1. a free-standing (111) film of 5 cation layers cut from polar orthorhombic (Pca21) ZrO2, polar axis c, at -3% biaxial strain, bare, faces named by its polarization as cut: r2SCAN+rVV10 (remark: not checked against measurements) in-plane stress along the 6.96 Å cell edge in the bulk crystal at the same strain (tensile positive) -12.32 GPa, tension-positive in-plane stress of the strain-matched bulk at right angles to the 6.96 Å cell edge -14.20 GPa, absolute value of the bulk shear stress τ$_{xy}$ at the film's strain (x along the 6.96 Å lattice vector, z along the film normal) 1.09 GPa